Co1 Y3(100) surface [Pnma, #62], 6.9 Å film; DFT (PBEsol); density of electronic states g(E) within roughly 0.2 eV on either side of the Fermi level 0.960 states/eV per atom